Calculated properties

- Y–Pd pair (neutral atoms, isolated), lowest-energy state found, with respect to the isolated atoms: scalar-relativistic Hartree-Fock (remark: not checked against measurements) interaction energy at a separation of 0.7 Å 889.9 eV, interaction energy at a separation of 0.8 Å 535.2 eV, interaction energy at a separation of 0.9 Å 318.9 eV, interaction energy at a separation of 1 Å 192.8 eV, interaction energy at a separation of 1.1 Å 118.8 eV, interaction energy at a separation of 1.2 Å 74.22 eV
- P–Sb pair (neutral atoms, isolated), lowest-energy state found, with respect to the isolated atoms: scalar-relativistic r2SCAN (remark: not checked against measurements) interaction energy at a separation of 1.3 Å 36.98 eV, interaction energy at a separation of 1.4 Å 23.61 eV, interaction energy at a separation of 1.5 Å 14.13 eV, interaction energy at a separation of 1.6 Å 7.507 eV, interaction energy at a separation of 1.8 Å 0.049 eV, interaction energy at a separation of 2 Å -2.847 eV
- Ru–W pair (neutral atoms, isolated), lowest-energy state found, with respect to the isolated atoms: scalar-relativistic r2SCAN (remark: not checked against measurements; lacks spin-orbit coupling, which matters here) interaction energy at a separation of 1.8 Å -2.272 eV, interaction energy at a separation of 2 Å -3.640 eV
- N–Se pair (neutral atoms, isolated), lowest-energy state found, with respect to the isolated atoms: scalar-relativistic CCSD(T) (remark: not checked against measurements; less sure, as one determinant describes the pair poorly) interaction energy at a separation of 0.6 Å 287.5 eV
- Y–Rh pair (neutral atoms, isolated), lowest-energy state found, with respect to the isolated atoms: scalar-relativistic r2SCAN (remark: not checked against measurements) interaction energy at a separation of 0.3 Å 10483.7 eV, interaction energy at a separation of 0.35 Å 7124.9 eV, interaction energy at a separation of 0.4 Å 5056.0 eV, interaction energy at a separation of 0.45 Å 3548.1 eV, interaction energy at a separation of 0.5 Å 2555.3 eV, interaction energy at a separation of 0.6 Å 1438.0 eV
- an isolated pair of neutral Zr and Te atoms, lowest electronic state found, relative to the separate atoms: scalar-relativistic r2SCAN (remark: not checked against measurements) interaction energy at a separation of 0.8 Å 610.0 eV, interaction energy at a separation of 0.9 Å 383.3 eV, interaction energy at a separation of 1 Å 251.9 eV
- Ca–As pair (neutral atoms, isolated), lowest-energy state found, with respect to the isolated atoms: scalar-relativistic PBE0 (remark: not checked against measurements) interaction energy at a separation of 1.1 Å 74.77 eV, interaction energy at a separation of 1.2 Å 48.94 eV, interaction energy at a separation of 1.3 Å 32.30 eV, interaction energy at a separation of 1.4 Å 21.57 eV, interaction energy at a separation of 1.5 Å 14.56 eV, interaction energy at a separation of 1.6 Å 9.759 eV
- an isolated pair of neutral Ru and Hg atoms, lowest electronic state found, relative to the separate atoms: scalar-relativistic ωB97M-V (remark: not checked against measurements) interaction energy at a separation of 0.9 Å 446.3 eV, interaction energy at a separation of 1 Å 277.3 eV, interaction energy at a separation of 1.1 Å 177.4 eV, interaction energy at a separation of 1.2 Å 115.9 eV, interaction energy at a separation of 1.3 Å 76.59 eV, interaction energy at a separation of 1.4 Å 50.93 eV
- Ar–K pair (neutral atoms, isolated), lowest-energy state found, with respect to the isolated atoms: scalar-relativistic PBE0 (remark: not checked against measurements) interaction energy at a separation of 1.6 Å 14.58 eV, interaction energy at a separation of 1.8 Å 7.556 eV, interaction energy at a separation of 2 Å 3.811 eV, interaction energy at a separation of 2.2 Å 1.894 eV, interaction energy at a separation of 2.4 Å 0.944 eV, interaction energy at a separation of 2.6 Å 0.482 eV
- Li–Ar pair (neutral atoms, isolated), lowest-energy state found, with respect to the isolated atoms: scalar-relativistic r2SCAN (remark: not checked against measurements) interaction energy at a separation of 0.05 Å 11049.1 eV, interaction energy at a separation of 0.07 Å 7056.4 eV, interaction energy at a separation of 0.1 Å 4207.7 eV, interaction energy at a separation of 0.125 Å 2972.7 eV, interaction energy at a separation of 0.15 Å 2211.2 eV, interaction energy at a separation of 0.2 Å 1360.4 eV
- Fe–Bi pair (neutral atoms, isolated), lowest-energy state found, with respect to the isolated atoms: scalar-relativistic MP2 (remark: not checked against measurements; lacks spin-orbit coupling, which matters here) interaction energy at a separation of 1 Å 196.5 eV, interaction energy at a separation of 1.1 Å 127.5 eV, interaction energy at a separation of 1.2 Å 81.84 eV, interaction energy at a separation of 1.3 Å 52.86 eV, interaction energy at a separation of 1.4 Å 32.82 eV, interaction energy at a separation of 1.6 Å 14.72 eV
- Cl–W pair (neutral atoms, isolated), lowest-energy state found, with respect to the isolated atoms: scalar-relativistic Hartree-Fock (remark: not checked against measurements; lacks spin-orbit coupling, which matters here) interaction energy at a separation of 1.6 Å 9.234 eV, interaction energy at a separation of 1.8 Å 1.730 eV, interaction energy at a separation of 2 Å -1.545 eV
- V–Ir pair (neutral atoms, isolated), lowest-energy state found, with respect to the isolated atoms: scalar-relativistic ωB97M-V (remark: not checked against measurements) interaction energy at a separation of 0.7 Å 690.2 eV, interaction energy at a separation of 0.8 Å 390.0 eV, interaction energy at a separation of 0.9 Å 226.0 eV
- Mn–Re pair (neutral atoms, isolated), lowest-energy state found, with respect to the isolated atoms: scalar-relativistic LDA (remark: not checked against measurements; lacks spin-orbit coupling, which matters here) interaction energy at a separation of 1.6 Å -0.999 eV, interaction energy at a separation of 1.8 Å -2.955 eV, interaction energy at a separation of 2 Å -2.804 eV, interaction energy at a separation of 2.2 Å -2.354 eV
- V–Zn pair (neutral atoms, isolated), lowest-energy state found, with respect to the isolated atoms: scalar-relativistic MP2 (remark: not checked against measurements; less sure, as one determinant describes the pair poorly) interaction energy at a separation of 1.4 Å 16.24 eV
- an isolated pair of neutral Ne and Se atoms, lowest electronic state found, relative to the separate atoms: scalar-relativistic CCSD(T) (remark: not checked against measurements) interaction energy at a separation of 2.8 Å 0.095 eV, interaction energy at a separation of 3 Å 0.044 eV